DFT-PBEsol predicts that the band of the bend of GeH bonded to Ge and two Si (4 modes per cell) at the reacting site before the step H* + H* → H2(g) (at two bonded surface atoms (Ge-H and Ge-H)) on (110) surface of silicon covered by hydrogen atoms (supercell cross-section 1.3 nm²) (remark: not checked against measurements; rough, from few k-points) has an infrared intensity (per cell, summed over both in-plane directions) of 1000 km/mol.
DFT-PBEsol gives the band of the rock of CH3 bonded to N (the 3rd highest in wavenumber of 3 such; 4 modes per cell) at the reacting site before the step O-Hf(C5H5)(NMe2)2* → O-HfH(C5H5)(NMe2)* + MeN=CH2 (earlier: HfCp(NMe2)3 binds at O-H and loses NMe2 as HNMe2) on α-cristobalite SiO2(101) surface with 4.9 single silanol groups per nm² (supercell cross-section 1.6 nm²) (remark: not checked against measurements) an infrared intensity (per cell, field normal to the surface) of 39 km/mol.